Simulation summary

At the DFT (LDA) level, the P21/c monoclinic phase of HfO2 with Mg dopants on 6.25% of cation sites and W co-dopants on 6.25% (relaxed lattice parameters and positions (zero stress), one Hf28Mg2W2O64 SQS, no configurational averaging) (remark: not checked against measurements) shows a minimum pseudocubic lattice parameter of 5.034 Å, an intermediate pseudocubic lattice parameter of 5.120 Å and a pseudocubic long-axis length of 5.199 Å.
At the DFT-r2SCAN level, ZrO2 + 12.5 at.% La + 6.25 at.% W (cation basis), orthorhombic Pbca, antipolar (relaxed lattice parameters and positions (zero stress), one Zr26La4W2O64 SQS, no configurational averaging) (remark: not checked against measurements) shows a minimum pseudocubic lattice parameter of 5.133 Å, an intermediate pseudocubic lattice parameter of 5.170 Å and a pseudocubic long-axis length of 5.331 Å.
According to DFT (LDA), tetragonal (P42/nmc) Hf0.5Zr0.5O2 with N on 3.12% of the anion sites and compensating vacancies on 1.56% of the O sites (clamped to the polar phase's (001) plane at -2% biaxial strain, in its own lowest orientation, one quasi-random Hf16Zr16O61N2 cell) (remark: not checked against measurements) has a minimum pseudocubic lattice parameter of 4.899 Å, an intermediate pseudocubic lattice parameter of 5.059 Å and a pseudocubic long-axis length of 5.090 Å.
At the DFT-r2SCAN level, tetragonal (P42/nmc) ZrO2 with Al on 12.5% of the cation sites and compensating vacancies on 3.12% of the O sites (clamped to the polar phase's (111) plane at +2% biaxial strain, in its own lowest orientation, one quasi-random Zr28Al4O62 cell) (remark: not checked against measurements; the tetragonal cell is distorted, and is tetragonal only on average) shows a minimum pseudocubic lattice parameter of 5.095 Å, an intermediate pseudocubic lattice parameter of 5.113 Å and a pseudocubic long-axis length of 5.251 Å.
At the r²SCAN+rVV10 level, O-deficient orthorhombic Pca2_1 ZrO2 with uncompensated vacancies on 3.12% of the O sites (in its most stable orientation for a coherent match to the (111) plane of the polar polymorph under +2% biaxial strain, Zr32O62 supercell) (remark: not checked against measurements) shows a minimum pseudocubic lattice parameter of 5.099 Å, an intermediate pseudocubic lattice parameter of 5.103 Å and a pseudocubic long-axis length of 5.314 Å.
At the r²SCAN+rVV10 level, antipolar orthorhombic (Pbca) HfO2 doped with 6.25 cat.% Gd, charge-compensated by oxygen vacancies on 1.56% of the O sites (εxx = εyy = -3% referred to the polar phase's (111) plane, this phase's own lowest-energy orientation, one SQS realization, Hf30Gd2O63) (remark: not checked against measurements) shows a minimum pseudocubic lattice parameter of 4.978 Å, an intermediate pseudocubic lattice parameter of 5.024 Å and a pseudocubic long-axis length of 5.170 Å.
At the DFT (LDA) level, titanium-doped Hf0.5Zr0.5O2 in the polar Pca2_1 phase, Ti on 12.5% of cation sites (εxx = εyy = +2% referred to the polar phase's (001) plane, this phase's own lowest-energy orientation, one SQS realization, Hf14Zr14Ti4O64) (remark: not checked against measurements) shows a minimum pseudocubic lattice parameter of 4.902 Å, an intermediate pseudocubic lattice parameter of 5.052 Å and a pseudocubic long-axis length of 5.275 Å.
At the DFT-r2SCAN level, lanthanum- and hydrogen-doped tetragonal Hf0.5Zr0.5O2 (space group P42/nmc) with La on 3.12% of the cation sites and H on 1.56% of the anion sites (relaxed lattice parameters and positions (zero stress), one Zr16Hf15LaO63H SQS, no configurational averaging) (remark: not checked against measurements) shows a minimum pseudocubic lattice parameter of 5.095 Å, an intermediate pseudocubic lattice parameter of 5.103 Å and a pseudocubic long-axis length of 5.228 Å.
At the DFT-PBEsol level, antipolar orthorhombic (Pbca) ZrO2 with La on 6.25% of the cation sites and V on 6.25% of the cation sites (stress-free, one quasi-random Zr28La2V2O64 cell) (remark: not checked against measurements) shows a minimum pseudocubic lattice parameter of 5.048 Å, an intermediate pseudocubic lattice parameter of 5.098 Å and a pseudocubic long-axis length of 5.263 Å.
According to DFT (LDA), Al-Mo co-doped Pbcn HfO2 (12.5 cat.% Al, 6.25 cat.% Mo) (relaxed lattice parameters and positions (zero stress), one Hf26Al4Mo2O64 SQS, no configurational averaging) (remark: not checked against measurements) has a minimum pseudocubic lattice parameter of 4.819 Å, an intermediate pseudocubic lattice parameter of 5.070 Å and a pseudocubic long-axis length of 5.572 Å.
According to DFT-r2SCAN, polar orthorhombic (Pca21) HfO2 with Lu on 6.25% of the cation sites and compensating vacancies on 1.56% of the O sites (clamped to the polar phase's (111) plane at 0% biaxial strain, in its own lowest orientation, one quasi-random Hf30Lu2O63 cell) (remark: not checked against measurements) has a minimum pseudocubic lattice parameter of 5.041 Å, an intermediate pseudocubic lattice parameter of 5.090 Å and a pseudocubic long-axis length of 5.250 Å.
According to DFT-HSE06, yttrium- and chlorine-doped tetragonal ZrO2 (space group P42/nmc) with Y on 6.25% of the cation sites and Cl on 3.12% of the anion sites (relaxed lattice parameters and positions (zero stress), one Zr30Y2O62Cl2 SQS, no configurational averaging) (remark: not checked against measurements; the tetragonal cell is distorted, and is tetragonal only on average) has a minimum pseudocubic lattice parameter of 5.143 Å, an intermediate pseudocubic lattice parameter of 5.157 Å and a pseudocubic long-axis length of 5.306 Å.